Computed values

Formula & Space group & System & Theory & Remark & Result \\
\hline
zinc aluminate spinel & - & substitutional vanadium on the Zn site, 1/8 substitution & r²SCAN & doubtful: the run may have ended in a false, metastable or unconverged electronic or spin state & calculated HOMO-LUMO energy gap ΔE_HL 0.000 eV \\
indium aluminum antimonide In2AlSb3 & Imm2 & - & HSE & - & average volume per atom 33.0 Å3/atom \\
BaPdZn2 intermetallic & R3m & (11-20)-oriented surface, 4.4-Å-thick slab & r²SCAN & - & mean distance to the closest neighbouring atom 2.671 angstrom; slab thickness between the outermost nuclei 2.841 angstrom; min. internuclear distance 2.457 angstrom \\
V4W5 intermetallic & C2/m & - & MACE-MPA-0 (machine-learned potential) & - & minimum optical phonon frequency ω_min at the Γ point (imaginary modes negative) 112.3 1/cm \\
tin zinc oxide Sn2ZnO3 & Pmn2_1 & nanosheet, number of layers: 1 & HSE06+D3(BJ) & - & ionization energy 5.74 eV \\
barium strontium oxide Ba3SrO3 & R3m & - & N12 & - & Hill-averaged shear modulus G_H 11.27 GPa; Hill Young's modulus E_H 30.62 GPa; largest normal-mode wavenumber at the simulation cell's Brillouin-zone center 341.9 1/cm; alloy formation enthalpy from the P-43m parent compounds Ba4O3 and Sr4O3 7.142 meV atom⁻¹; ν_H 0.359; aggregate compressional wave velocity V_P 3.422 km/s \\
TiSTe & R-3m & - & MS-PBEl & - & average DOS within approximately ±0.2 eV of the Fermi level 0.360 states/eV per atom \\
Ta2NbCN2 & P3m1 & (11-20) surface, 4.4 Å film & HSE & - & vacuum work function 4.08 eV \\
In2AlAs3 & C2221 & Si substituting for As (next to 2 Al and 2 In), 1 in 12 & optB86b-vdW & doubtful: it includes the strain energy of another functional's geometry & ΔE_sub 1.64 eV \\
LiMgCl2Br & P2_1/m & - & SG4 & doubtful & direction-averaged hole mass m_h (harmonic mean) 1.386 m_e \\
Y6Ge2BiTe3 & C2/m & neutral Vac_Y (next to 3 Ge and 3 Te), 36-atom cell, μ_i = μ_i(pure element) & optB88-vdW & doubtful: it includes the strain energy of another functional's geometry & energy of formation 3.90 eV \\
FeCo3Pd2 intermetallic & P3m1 & - & vdW-DF2 & - & calculated band gap 0.00 eV \\